[TPSS] Ga2Si2O7 in #12: atomic volume = 10.6 Å^3/atom
[r2SCAN] SnSi5C6 in #146, -3% [0001] uniaxial strain: atomic volume = 10.9 Å^3/atom
[PBEsol] In4BP4Sb in #44: atomic volume = 23.6 Å^3/atom
[PET-OMat-S (machine-learned potential)] Cd4S3Te in #15: atomic volume = 23.0 Å^3/atom